Simulation summary

Calculations on ZrOsP in P-62m with r2SCAN yield a resistivity times mean free path along worst axis of 34.0 ×10⁻¹⁶ Ω m².
With r2SCAN, we obtain for Zr2Se3 in P21/m a volume of 24.1 Å³/atom.
Calculations on V5Al3 in I4/mmm with r2SCAN yield an electrons per atom (filled shells, V 3d) of 4.0, a band centre from the Fermi level (filled shells, V 3d) of -1.59 eV, an electrons per atom (filled shells, Al 3p) of 2.5 and a band centre from the Fermi level (filled shells, Al 3p) of -3.33 eV.
Calculations on TiTaWRu in P4mm with r2SCAN yield a mean Bader charge (Ti) of 1.31 e, a mean Bader charge (Ta) of 0.95 e, a mean Bader charge (W) of -0.94 e and a mean Bader charge (Ru) of -1.33 e.
Calculations on La4Ti5O2S12 in Amm2 with r2SCAN shifted to the HSE06 gap yield a refractive index at 589 nm (along a) of 2.85, a refractive index at 589 nm (along b) of 2.76 and a refractive index at 589 nm (along c) of 2.70.
Calculations on Ca3CeV4O12 in Pm with r2SCAN+U yield a net magnetic moment of 0.04 μB/atom.
Calculations on Mn2NiSi in I-4m2 with r2SCAN yield a mean interband ε2 from 800 to 2500 nm of 30.
Calculations on Ba2Pd2Zn3 in C2/m with r2SCAN yield a states at the Fermi level of 0.46 per eV per atom.
Calculations on Mg2TaAlB8 in P6/mmm with r2SCAN yield a nearest neighbours (B–B) of 1.75 Å, a nearest neighbours (Al–B) of 2.36 Å, a nearest neighbours (Ta–B) of 2.44 Å and a nearest neighbours (Mg–B) of 2.49 Å.
With r2SCAN+U, we obtain for BiCoF5 in C2/c a quadrupole coupling size (Co) of 98.2 MHz and a highest NQR line (Co) of 20.7 MHz.
Calculations on the 121Sb Mössbauer parameters of La6Sb5Se in C2/m with r2SCAN+rVV10 yield a mean isomer shift against InSb of 1.09 mm/s.
With r2SCAN, we obtain for CaLaPt10Sb2 in R-3 a quadrupole coupling size (La) of 44.7 MHz, a highest NQR line (La) of 9.59 MHz, a field gradient Vzz (Sb) of -26.5 ×10²¹ V/m², a field gradient's asymmetry (Sb) of 0.00, a quadrupole coupling size (Sb) of 348 MHz and a highest NQR line (Sb) of 104 MHz.